First-principles data

r²SCAN run on AgLa2O4 [I4/mmm] finished: net moment = 0.0 μB per atom
r²SCAN run on Li15SnSb2 [No. 164] finished: volume = 18 Å³ per atom
HSE06+D3 run on K5(NO2)(OH)4 [No. 1] finished: calculated least direct gap = 4.22 eV, density = 2.22 g/cm³, energy above competing phases = 25 meV/atom
rev-vdW-DF2 run on antimony telluride iodide (SbTeI) [No. 62] finished: net moment = 0.0 μB per atom